Calculated properties

At the DFT (r2SCAN) level, ZrSnTe (space group I4/mmm) shows an ε$_{2}$^inter(0.5 eV) of 26, an ε$_{2}$^inter(0.75 eV) of 9.1, an ε$_{2}$^inter(1 eV) of 12, an ε$_{2}$^inter(1.25 eV) of 12, an ε$_{2}$^inter(1.5 eV) of 22 and an ε$_{2}$^inter(2 eV) of 20.